Calculated properties

According to GGA-PBEsol, Al diffusion along the coincidence interface of Cu(111) with Al-terminated wurtzite AlN(0001) (surface cell ratio 13:9, misorientation 13.9°, ε1 = -2.2% and ε2 = -2.2% in AlN) (remark: the same calculation in r2SCAN missed its lab check; an idealized interface) has a substitutional Al energy relative to the most stable Al site there of 0.00 eV and an energy of the Al_Cu–v_Cu pair above the most favourable Al configuration there of 1.15 eV.
At the GGA-PBEsol level, Al diffusion along the Σ5 (310)[001] symmetric tilt grain boundary in bcc Mo (remark: the same calculation in r2SCAN missed its lab check) shows a substitutional Al energy relative to the most stable Al site there of 0.00 eV and an interstitial or interstitialcy Al defect energy, with the most stable Al state there as zero of 1.68 eV.